Simulation summary

Y2Cu2In in P4/mbm, No. 127, +2.4% uniaxial strain along [110], other dimensions held | r2SCAN | density of electronic states g(E) within roughly 0.2 eV on either side of the Fermi level: 0.748 states/eV per atom | ΔE vs. the undeformed cell: 4.291 meV atom⁻¹ | uniaxial stress σ (positive in tension): 2.664 GPa
Ti4RhCo3 in P4/mmm | PBEsol+SOC | density of electronic states g(E) within roughly 0.2 eV on either side of the Fermi level: 1.184 states/eV per atom | largest atomic spin magnetic moment: 0.925 Bohr magnetons | largest single-atom μ_orb (magnitude): 0.039 Bohr magnetons